| crystal | space group | method | remark | mean distance from the Ni site to its first shell of neighbours [Å] |
|---|---|---|---|---|
| PdNi2Ga | P4/mmm | r²SCAN | doubtful: the result may have an error that comes from the set-up or the analysis | 2.637 |